DFT results

CsKPdH4 in I-4m2, (100) surface, 6.1 Å film by HSE => surface energy per unit area 0.13 J/m²
Ca2GaAl2 in C2/m, (010) surface, 6.7 Å film by PET-OMat-S (machine-learned potential) => surface energy per unit area 0.78 J/m²
La3Y2(10-11) surface in R-3m, rhombohedral, 9.3 Å film by HSEsol (remark: doubtful: it includes the strain energy of another functional's geometry) => surface energy per unit area 1.03 J/m²
Ni3Ga2Al(11-20) surface in P-3m1, trigonal, 8.1 Å film by BLYP (remark: doubtful: it includes the strain energy of another functional's geometry) => surface energy per unit area 0.48 J/m²
TaW4Mo(010) surface in P21/m, monoclinic, 8.9 Å film by MS-PBEl (remark: doubtful: it includes the strain energy of another functional's geometry) => surface energy per unit area 3.32 J/m²
HfZrBiSb(11-20) surface in P-3m1, trigonal, 4.1 Å film by r²SCAN => surface energy per unit area 0.73 J/m²
CsVCl6(010) surface in C2/m, monoclinic, 17.2 Å film by r²SCAN => surface energy per unit area 0.06 J/m²
B19 VPt in Pmma, (001) surface, 14.2 Å film by MACE-MPA-0 (machine-learned potential) => surface energy per unit area 1.83 J/m²
Ba2CaBiO6(11-20) surface in R-3, rhombohedral, 9.2 Å film by HSE (remark: doubtful: it includes the strain energy of another functional's geometry) => surface energy per unit area 0.77 J/m²
Cu2HgGeS2Se2(110) surface in Fmm2, orthorhombic, 5.6 Å film by r²SCAN => surface energy per unit area 0.37 J/m²
Fe3Pt4Ni2(100) surface in C2/m, monoclinic, 11.8 Å film by EAM (force field) => surface energy per unit area 2.60 J/m²
Cu8Si(110) surface in I4/mmm, tetragonal, 16.0 Å film by PET-OMat-S (machine-learned potential) => surface energy per unit area 1.61 J/m²